Task: estimate the RPBE result for diffusion of Ge along the coincidence interface between Ir(111) and Ti-terminated TiN(111) (16:13 surface unit cells, twist angle 13.9°, in-plane strain in TiN of 0.8% and 0.8%) (remark: the same calculation in r2SCAN missed its lab check; an idealized interface; metastable, as the host can rebuild around the defect).
Answer: E(Ge_Ir + V_Ir pair) − E(most stable Ge state there) 0.95 eV